Simulation summary

the surface reaction SiI<sub>3</sub>OCH(CH<sub>2</sub>N(CH<sub>3</sub>)<sub>2</sub>)(CH<sub>3</sub>)(ads) → dmap(ads) + SiI<sub>3</sub>(ads) on NiSi<sub>2</sub>(111) (Si termination) (dmap: 1-dimethylamino-2-propoxide) was studied in rev-vdW-DF2 (remark: not checked against measurements), where its ΔE<sub>rxn</sub> (species adsorbed separately) equals -1.04 eV.
Li-doped tetragonal (P42/nmc) ZrO<sub>2</sub> with Li on 6.25% of cation sites and compensating vacancies on 4.69% of O sites (stress-free, one quasi-random Zr30Li2O61 cell) was studied in r2SCAN+rVV10, where its mean net Bader charge of Li equals 0.91 e, its mean net Bader charge of Zr equals 2.69 e and its mean net Bader charge of O equals -1.35 e.